DFT results

The reaction Mo(MeCp)(CO)2(NO) → Mo(MeCp)(CO)(NO)* + CO (Mo(MeCp)(CO)2(NO) = dicarbonyl(methylcyclopentadienyl)(nitrosyl)molybdenum) at a full inhibitor layer of acetic acid (bound by AcOH + NH2* → C2H3O2* + NH3; 4.3 per nm²) on a-Si3N4 surface bearing 4.3 NH2 groups and 4.3 NH groups per nm² (surface cell area 1.16 nm²) was studied in r²SCAN+rVV10 (remark: an unconfirmed saddle; one patch of a glass that a learned potential made; the slab has a lower form), where its Bader charge of the reacting N atom at the transition state equals -1.89 e, its Bader charge of the reacting Mo atom at the transition state equals 1.61 e and its Bader charge of the reacting C atom at the transition state equals 1.04 e.